Computed values

crystal & space group & method & result \\
\hline
monoclinic GeLi2O4Zn & Pc & r2SCAN shifted to the HSE06 gap & refractive index at 589 nm (perpendicular to the ab plane) 1.73; refractive index at 589 nm (along b) 1.74; refractive index at 589 nm (along a) 1.75 \\
CuAu5Ge & C2/c & r2SCAN & electrons per atom (filled shells, Ge 4p) 3.1; band centre from the Fermi level (filled shells, Ge 4p) -4.31 eV \\